First-principles data

NiZn₂ in #62
functional: r2SCAN
states at the Fermi level per eV per atom of its element (Ni 3d): 0.41
states at the Fermi level per eV per atom of its element (Zn 3d): 0.006

Na₃Ce₂ThS₆ in #12
functional: r2SCAN
states at the Fermi level per eV per atom of its element (Ce 5d): 0.82
states at the Fermi level per eV per atom of its element (Ce 4f): 1.91
states at the Fermi level per eV per atom of its element (Th 6d): 0.79
states at the Fermi level per eV per atom of its element (Th 5f): 0.31
states at the Fermi level per eV per atom of its element (S 3p): 0.053